Calculated properties

1. gas-phase dissociation AlMe2(CH2SiMe3) → AlMe(CH2SiMe3) + CH3: r2SCAN-D4//ωB97X-D3(BJ) (remark: not checked against measurements) dissociation energy at 0 K 3.27 eV
2. gas-phase reaction CH3CH2SH + cyclo[OSiH2OSiH2] → CH3CH2SSiH2OSiH2OH, second reactant: a molecular model of a siloxane ring of two Si; surface modeled: silica: CCSD(T)//ωB97X-D3(BJ) (remark: not checked against measurements) activation enthalpy at 298 K relative to the separated reactants on the singlet surface 86.2 kJ/mol